With r2SCAN+rVV10, we obtain for the band of the N-C stretch of CH3 bonded to N (mixed with the C-C stretch of CH3 bonded to C; the lower in wavenumber of 2 such; one mode per cell) at the reacting site after the step N-H* + Hf(NEtMe)4 → N-Hf(NEtMe)3* + HNEtMe on α-cristobalite SiO2(101) with 4.9 NH2 per nm² (1.6 nm² cell) (remark: not checked against measurements; one of several forms of this termination; the product may have lower forms) an infrared intensity I_⊥ (per cell, field perpendicular to the surface plane) of 1.6 km/mol.

Calculations on the band of the bend of SiH bonded to three Si (2 modes per cell) at the reacting site before the step H* + H* → H2(g) (at neighbouring atoms of two dimers in one row (Si-H and Ge-H)) on otherwise clean Si(001)-2×1 (2.4 nm² cell) with rev-vdW-DF2 (remark: not checked against measurements) yield an infrared intensity I_⊥ (per cell, field perpendicular to the surface plane) of 0.0 km/mol.